Within HSE06, an Al vacancy near the interface of pseudomorphic Al0.5Ga0.5N on GaN(0001) (1.6 Å into the Al0.5Ga0.5N from interface 1, the Ga face, (0001), of GaN against Al0.5Ga0.5N, at a site bonded to 4 N) (remark: one site in one model; a metastable level; the defect moves or rebonds away from this site; this method missed its lab check; includes rebonding) is found to have a vertical charge transition level above the GaN VBM (charge +3 → +2) of 2.06 eV, an E_relax after vertical transition (+3 → +2) of 1.03 eV, a vertical charge transition level above the GaN VBM (charge +2 → +3) of -0.12 eV, an E_relax after vertical transition (+2 → +3) of 1.15 eV and a configuration coordinate displacement ΔQ for the +3/+2 transition of 4.1 amu^½ Å.
Within HSE06, an N dangling bond (backed by two Si) near the interface of Si3N4 on GaN(1-100) (z = 3.4 Å into amorphous Si3N4, with z = 0 at interface 2) (remark: one site in one model; this method missed its lab check; includes rebonding) is found to have a vertical charge transition level above the GaN VBM (charge 0 → -1) of 3.44 eV, an E_relax after vertical transition (0 → -1) of 1.15 eV, a vertical charge transition level above the GaN VBM (charge -1 → 0) of 1.30 eV, an E_relax after vertical transition (-1 → 0) of 0.99 eV and a configuration coordinate displacement ΔQ for the 0/-1 transition of 3.1 amu^½ Å.